According to ωB97M-V//r²SCAN+rVV10, the reaction O-H* + Cu(acac)2 → O-Cu(acac)* + Hacac (first ligand exchange) on α-cristobalite SiO2(101) with 4.9 single silanols per nm² (1.63 nm² cell) (remark: not checked against measurements) has an adsorption energy before reaction, E(adsorbed) − E(separated) of -1.44 eV, an energy change on going from the separated reactants to the separated products of 0.11 eV, a reaction energy from separated reactants to separated products, best site found of 0.05 eV, a pre-desorption reaction energy, from separated reactants to adsorbed products of -1.11 eV and an energy required to desorb the gaseous product of 1.22 eV.
According to HSE06-D3(BJ)//r²SCAN+rVV10 with a CCSD(T) cluster correction, the etch step (*Si)SiF3 + H(g) → *Si• + SiHF3(g) (H• breaking the last Si-Si back bond; once the site has reacted with 2 F2) on Si(111), with one F on each top Si atom (1.15 nm² cell) (remark: not checked against measurements; an adsorbed atom starts beneath the surface) has an E_ads of the reactant prior to reaction (more negative = stronger binding) of 0.00 eV and an energy change of reaction, separated reactants to products after desorption of -2.26 eV.
According to RPBE//r²SCAN+rVV10, the reaction SiHCl3(g) → SiCl3* + H* (dissociative adsorption; SiCl3 goes to the Si atom and H to the Ge atom) at the two atoms of one dimer (bare Si and bare Ge) on otherwise H-covered Si(001)-2×1 (2.36 nm² cell) (remark: not checked against measurements) has an adsorption energy before reaction, E(adsorbed) − E(separated) of 0.15 eV and an energy change on going from the separated reactants to the product of -1.13 eV.